{"compound": "B3 ZnO", "system": "temperature: 300, grain: 20", "method": "Boltzmann equation in the hybrid HSE06", "average lattice thermal conductivity at 300 K from the Boltzmann transport equation (HSE06) [W/m·K]": 59.80, "HSE06 Boltzmann-transport lattice thermal conductivity κl along the poorest-conducting direction at 300 K [W/m·K]": 59.80, "HSE06 Boltzmann-transport lattice thermal conductivity anisotropy (highest/lowest direction) at 300 K": 1.00, "mean frequency-normalised phonon linewidth at 300 K from HSE06 Boltzmann transport [%]": 0.82, "relative coherence contribution to the lattice thermal conductivity at 300 K (BTE, HSE06) [%]": 0.66, "average lattice thermal conductivity at 300 K for a grain size of 20 nm (HSE06) [W/m·K]": 11.9, "measured": "ZnO (P63mc): thermal conductivity 60 W/(m K) (ceramic, 298 K, 0.5% porosity)"}